Computed values

Within r2SCAN+rVV10, monoclinic (P21/c) HfO2 with La on 3.12% of the cation sites and H on 1.56% of the anion sites (stress-free, one quasi-random Hf31LaO63H cell) is found to have a monoclinic β angle of 99.0 degrees and a volume per cation site of 34.54 Å³.
P21/c ZrO2 with 6.25% of the cations replaced by Eu, charge-balanced by O vacancies at 1.56% site concentration (stress-free, one quasi-random Zr30Eu2O63 cell) was studied in r2SCAN+rVV10, where its monoclinic β angle equals 99.1 degrees and its volume per cation site equals 35.68 Å³.
P21/c HfO2 with 12.5% of the cations replaced by Sc, charge-balanced by O vacancies at 3.12% site concentration (clamped to the polar phase's (001) plane at 0% biaxial strain, in its own lowest orientation, one quasi-random Hf28Sc4O62 cell) was studied in r2SCAN+rVV10, where its monoclinic β angle equals 98.8 degrees, its volume per cation site equals 34.03 Å³ and its mean biaxial stress (tension positive) equals -1.2 GPa.
monoclinic (P21/c) Hf0.5Zr0.5O2 with Sr on 3.12% of the cation sites, compensating vacancies on 1.56% of the O sites and uncompensated vacancies on 3.12% of the O sites (stress-free, one quasi-random Zr16Hf15SrO61 cell) was studied in r2SCAN+rVV10, where its monoclinic β angle equals 98.8 degrees and its volume per cation site equals 34.68 Å³.